Simulation summary

When the reaction O-SiMe2(NMe2)* + H2O → O-SiMe2(OH)* + HNMe2 (co-reactant's ligand exchange; following O-H* + SiMe2(NMe2)2 → O-SiMe2(NMe2)* + HNMe2; the grafted Si is bonded to one O of the surface) on amorphous SiO$_2$ with 4.1×10¹⁴ OH/cm² (1.45 nm² cell) is calculated with ωB97M-V//r²SCAN+rVV10 with a CCSD(T) cluster correction (remark: r2SCAN+rVV10 missed its lab check on barriers; a higher saddle may lie on the way; one patch of a glass that a learned potential made; the saddle covers only a later part of the step), the ΔE‡ (from the adsorbed state) is 0.67 eV, the apparent barrier referenced to separated reactants is 0.15 eV, the backward barrier from the adsorbed products is 0.92 eV and the energetic span of the reaction path, desorption included (largest rise from any state to a later one) is 0.69 eV.
We ran HSE06-D3(BJ)//r²SCAN+rVV10 on the etch step (*Si)SiCl3 + HF(g) + H2O(g) → *SiH + H2O(g) + SiCl3F(g) (HF breaking the last Si-Si back bond, with H2O as the proton's relay) on Si(111) with a full layer of H, one on each top Si atom (1.15 nm² cell) (remark: r2SCAN+rVV10 missed its lab check on barriers; a higher saddle may lie on the way; the saddle covers only a later part of the step) and found that its barrier height measured from the adsorbed state is 2.07 eV and its energy of the TS referenced to the separated reactants is 1.34 eV.
We ran rev-vdW-DF2//r²SCAN+rVV10 on the reaction Cl* + H* → HCl(g) (recombinative desorption) at neighbouring atoms of two dimers in one row (Si-Cl and Ge-H) on otherwise clean Si$_{0.5}$Ge$_{0.5}$(001)(2×1) of an unrelaxed epilayer lattice-locked to silicon, −2.0% biaxial strain (2.36 nm² cell) (remark: r2SCAN+rVV10 missed its lab check on barriers; one random arrangement of the alloy; the saddle may be that of another motion) and found that its barrier height is 1.58 eV, its backward barrier from the adsorbed products is 0.10 eV and its energetic span of the reaction path, desorption included (largest rise from any state to a later one) is 1.85 eV.
We ran HSE06-D3(BJ)//r²SCAN+rVV10 on the reaction N-H* + Ru(tmm)(CO)3 → N-Ru(CO)3(tmm·H)* (Ru(tmm)(CO)3 = tricarbonyl(trimethylenemethane)ruthenium) on amorphous Si$_3$N$_4$ slab terminated by F (4.3 per nm²) and NH (4.3 per nm²) (1.16 nm² cell) (remark: r2SCAN+rVV10 missed its lab check on barriers; its edge-sharing tetrahedra may be unusually reactive; one patch of a glass that a learned potential made; the saddle may be that of another motion; the slab has a lower form) and found that its barrier height measured from the adsorbed state is 1.52 eV and its transition-state energy referenced to the reactants at infinite separation is 0.75 eV.